{"formula": "zircon-type ScVO4", "sg": "I41/amd", "case": "ion: H, by: interstitial, directions: 1", "xc": "r²SCAN (on a learned potential's structures, which DFT didn't relax again where its forces were small, with any size correction from that potential's own relaxations)", "interstitial H migration barrier along the lowest-energy path [eV]": 0.42}
{"formula": "monoclinic ScTaO₄ (scandium tantalate)", "sg": "C2/m, No. 12", "case": "ion: H, by: interstitial, directions: 1", "xc": "r²SCAN (on a learned potential's structures, which DFT didn't relax again where its forces were small, with any size correction from that potential's own relaxations)", "remark": "here with no correction for the supercell's size", "interstitial H migration barrier along the lowest-energy path [eV]": 0.5}
{"formula": "orthorhombic TiLu₂O₅", "sg": "Cmcm, No. 63", "case": "ion: H, by: interstitial, directions: 1", "xc": "r²SCAN (on a learned potential's structures, which DFT didn't relax again where its forces were small, with any size correction from that potential's own relaxations)", "remark": "here with no correction for the supercell's size", "interstitial H migration barrier along the lowest-energy path [eV]": 0.6}